Calculated properties

r2SCAN run on zinc telluride (ZnTe) (P6_3/mmc), initial space group Cmcm (remark: doubtful: it relaxed to a cell whose proportions differ from the given one's by over 8%) finished: total energy with respect to the P63/mmc structure = 0.54 meV per atom
PBEsol run on Pt7Ni5 (Pmm2), -1% biaxial strain in the (010) plane finished: calculated Eg = 0.00 eV
PBEsol run on cadmium lead tin sulfide (CdPb2SnS4) (C2/m) finished: calculated Eg = 0.38 eV
r2SCAN run on zirconium iron silicide (Zr2FeSi2) (C2/m), -1.5% strain applied along the [001] axis finished: volume = 15.9 Å3/atom
r2SCAN run on Ta-V-Pd compound Ta4VPd (Amm2), +3% strain applied along the [100] axis finished: average DOS within approximately ±0.2 eV of the Fermi level = 0.913 states/eV per atom, E(ε) − E(0) = 7.006 meV per atom, uniaxial stress σ (positive in tension) = 4.304 GPa
WC run on Ba-La-Pt compound BaLaPt4 (F-43m) finished: volume = 20.0 Å3/atom
PBEsol run on HfCo6Ge6 (P6/mmm) finished: heat of formation = -0.39 eV per atom
PBEsol run on Zr-Zn-Al compound Zr2Zn3Al3 (Pmmm), under biaxial strain of -0.75% in the (100) plane finished: volume = 16.2 Å3/atom